Computed values

Compound & Symmetry & Case & Method & Remark & Result \\
\hline
tetragonal CoNiP & #129 & -3% biaxial strain in the (100) plane & OFR2 & doubtful: the average over energy may be far from the value at the Fermi level itself, and can even change the other way & density of states within about 0.2 eV of the Fermi energy 0.185 states/eV per atom \\
monoclinic Ni$_2$GaS$_3$ & #8 & Cm order & PET-OMat-S (machine-learned potential) & - & formation enthalpy -0.47 eV per atom \\
TiMnPd6 & P4/mmm & - & DFT (LDA) & - & orbital moment m$_{orb}$ of the most strongly magnetic element 0.013 Bohr magnetons; Poisson's ratio (Hill) 0.320; polycrystalline P-wave velocity 5.474 km s⁻¹; S-wave velocity of the polycrystalline material 2.815 km s⁻¹; Debye temperature Θ$_D$ from the average sound velocity 389.8 K \\
hexagonal CsZnP & #187 & - & DFT-HSE06 & - & formation enthalpy -0.46 eV per atom \\